[r²SCAN+rVV10] Nb5Si3 [P63/mcm], Co substituting for Si, 1 in 12: ΔE_sub = 1.83 eV
[DFT (PBEsol)] Sr-Ni-Sn compound SrNiSn₃ [I4mm], Zr incorporated on the Sr sublattice, 1 out of 5: ΔE_sub = 2.20 eV
[r²SCAN+rVV10] NiAs-type ScTe [P6₃/mmc], Cd incorporated on the Sc sublattice, 1 out of 24: ΔE_sub = 2.04 eV
[r2SCAN meta-GGA] Y-Rh-Au-Ag compound YRhAuAg [Pmmm], Hg incorporated on the Au sublattice, 1 out of 8: ΔE_sub = 1.01 eV
[r²SCAN+D3(BJ)] Ru2Cl5Br [Amm2], Te substituting for Cl (site 1 of 3), 1 in 20: ΔE_sub = 1.11 eV
[DFT (PBEsol)] Gd-Ir-In compound GdIrIn [P31m], Ni incorporated on the Ir sublattice (next to 6 Gd and 3 In), 1 out of 9: ΔE_sub = 0.57 eV
[SevenNet-l3i5 (machine-learned potential)] Sr2Bi2O5 [Pnma], Cd substituting for Bi (site 2 of 2), 1 in 8: ΔE_sub = 2.09 eV
[r²SCAN+rVV10] Ru-Rh compound Ru₃Rh [P6₃/mmc], Cu incorporated on the Ru sublattice, 1 out of 18: ΔE_sub = 0.67 eV
[r²SCAN+D3(BJ)+SOC] La-Rh-Cu compound LaRh₂Cu₄ [I4/mmm], Zr incorporated on the La sublattice, 1 out of 4: ΔE_sub = 0.50 eV
[r2SCAN meta-GGA] Ir-Sn compound IrSn₂ [Fm3̄m], Sb incorporated on the Sn sublattice, 1 out of 16: ΔE_sub = 0.06 eV
[DFT-LDA] ordered Cd₀.₂₅Zn₀.₇₅Se₀.₅Te₀.₅ [Pmm2], Cl incorporated on the Se sublattice (next to 4 Zn), 1 out of 8 (remark: doubtful: it includes the strain energy of another functional's geometry): ΔE_sub = 0.87 eV
[optB88-vdW] Nb₂V₂C₃ (niobium vanadium carbide) [R3m], B incorporated on the C sublattice (site 1 of 3), 1 out of 12 (remark: doubtful: it includes the strain energy of another functional's geometry): ΔE_sub = 0.47 eV